Calculated properties

[HSE06] Nb₆Mo₅Mn [Immm], neutral V_Mo (site 3 of 3), 24 atoms per supercell, pure elements as reference (remark: doubtful: it includes the strain energy of another functional's geometry): formation enthalpy = 3.0 eV
[PET-OMat-S (machine-learned potential)] La₂MnIr₃Si₄ [P4̄m2], neutral V_Si (site 2 of 3), 30 atoms per supercell, pure elements as reference: formation enthalpy = 2.0 eV
[MACE-MPA-0 (machine-learned potential)] Pt5PdGe2Si [Cm], neutral Pt-on-Ge antisite, 27-atom cell, from the pure elements: formation enthalpy = 1.2 eV
[r²SCAN+SOC] MgLaCuGa [F-43m], neutral La-on-Mg antisite, 32-atom cell, from the pure elements (remark: doubtful): formation enthalpy = 0.7 eV
[HSE06] Zr₃TiMo₂N₆ [P1̄], neutral V_N (next to 1 Mo, 2 Ti and 3 Zr), 36 atoms per supercell, pure elements as reference (remark: doubtful: it includes the strain energy of another functional's geometry): formation enthalpy = 3.5 eV
[TM] PtSeTe [P3m1], neutral V_Te (site 4 of 4), 36 atoms per supercell, pure elements as reference (remark: doubtful: it includes the strain energy of another functional's geometry): formation enthalpy = 1.8 eV
[r²SCAN+rVV10] Nb₃W₅ [Im3̄m], neutral V_W (next to 6 Nb and 2 W), niobium-rich, 32 atoms/cell (remark: doubtful: it includes the strain energy of another functional's geometry): formation enthalpy = 3.6 eV
[LDA] In₂Ga₂P₃As [Pm], neutral V_P (site 6 of 6), 32 atoms per supercell, pure elements as reference (remark: doubtful: it includes the strain energy of another functional's geometry): formation enthalpy = 2.5 eV